First-principles data

Hf$_2$MoWO$_{10}$ in Cm, neutral oxygen-site vacancy (VO) (site 7 of 8), 28-atom host supercell, chemical potentials taken from the elemental phases / r2SCAN (remark: doubtful: it includes the strain energy of another functional's geometry) / E$_f$ 3.42 eV
VSi$_2$ in P3$_1$12, neutral vanadium antisite on the silicon site, 27-site supercell, μ_Si at the Si-rich limit / PBE / E$_f$ 2.55 eV
C15b MgCu$_4$Sn, neutral tin antisite on the copper site (SnCu), 24-atom host supercell, chemical potentials taken from the elemental phases / PET-OMat-S (machine-learned potential) / E$_f$ 1.17 eV
α-RbC$_2$N$_3$, neutral native nitrogen interstitial ($\mathrm{N_{i}}$), 24-atom host supercell, chemical potentials taken from the elemental phases / PET-OMat-S (machine-learned potential) / E$_f$ 2.36 eV
CsRbZrCl$_6$ in F$\bar{4}$3m, neutral cesium-site vacancy (VCs), 36-atom host supercell, chemical potentials taken from the elemental phases / PET-OMat-S (machine-learned potential) / E$_f$ 4.00 eV
KFe$_2$S$_3$ in Cmcm, neutral sulfur-site vacancy (VS) (4-fold site), 24-atom host supercell, chemical potentials taken from the elemental phases / MACE-MPA-0 (machine-learned potential) / E$_f$ 2.91 eV
Bi$_2$SO$_5$ in Aem2, neutral interstitial hydrogen atom ($\mathrm{H_{i}}$), 32-atom host supercell, chemical potentials taken from the elemental phases / vdW-DF-cx (remark: doubtful: it includes the strain energy of another functional's geometry) / E$_f$ 2.20 eV
YSc3B8 in P6/mmm, neutral C interstitial, 24-atom cell, from the pure elements / r2SCAN / E$_f$ 2.45 eV